[r2SCAN+D3(BJ)-ATM] monoclinic Cs₂BrClF₄ (space group P2/m, No. 10): directional harmonic mean hole mass ⟨1/mh*⟩⁻¹ = 3.671 mₑ, highest Γ-point phonon frequency of the simulation cell = 449.7 1/cm, CsClF₂–CsBrF₂ mixing energy (Pnnm endmembers as reference) = 0.899 meV atom⁻¹
[r2SCAN+SOC] Hf4PtPd (space group P4/mmm), +2.4% uniaxial strain along [001], other dimensions held: density of states within about 0.2 eV of the Fermi energy = 0.584 states/eV per atom, tension-positive uniaxial stress = 3.894 GPa
[DFT (r2SCAN)] monoclinic KNaLi₂Be₄Sb₄ (space group C2/m, No. 12) (remark: doubtful: this method may have relaxed the cell to another structure than the given one): cell volume per atom = 21.4 Å3/atom
[DFT (r2SCAN)] rhombohedral Pb₂SeTe (space group R3̄m, No. 166), -1.5% biaxial strain in the (0001) plane: ΔE vs. the undeformed cell = 3.145 meV atom⁻¹, mean in-plane stress (negative in compression) = -1.061 GPa
[DFT (r2SCAN)] rhombohedral Hg₅Se₄Te (space group R3m, No. 160): ρ_calc = 7.820 g cm⁻³, average nearest-neighbor distance = 2.689 angstrom, unit cell dimension a = 4.429 angstrom, c = 54.23 angstrom, ⟨d⟩ from the Hg site to its 4 NNs = 2.713 angstrom
[DFT (r2SCAN)] monoclinic Rb₂KInBr₄ (space group P2/m, No. 10): ΔHf = -1.76 eV/atom
[DFT (PBEsol)] K2Y2SeS3 (space group Cm) (remark: doubtful: it relaxed to a cell whose proportions differ from the given one's by over 8%): polycrystalline P-wave velocity = 4.724 km s⁻¹, vt (polycrystal) = 2.697 km s⁻¹, elastic Debye temperature θD = 300.4 K
[DFT (PBEsol)] orthorhombic Sr₂AgAuPd₂Si₄ (space group C222, No. 21): incompressibility = 101 GPa
[DFT (LDA)] orthorhombic TaNb₂Mo₃ (space group Cmmm, No. 65): density of states within about 0.2 eV of the Fermi energy = 0.662 states/eV per atom
[HSE12s+SOC] Hf2SbS (space group R3m): density of states within about 0.2 eV of the Fermi energy = 0.526 states/eV per atom, average vF = 5.304 10⁵ m/s
[DFT (PBEsol)] orthorhombic GaAl₅P₆ (space group Pmm2, No. 25), on the lattice of GaAl5As6: calculated lowest direct band-gap energy E_dir = 1.635 eV
[DFT (r2SCAN)] orthorhombic Ba₂PdGe (space group Amm2, No. 38): cell volume per atom = 32.5 Å3/atom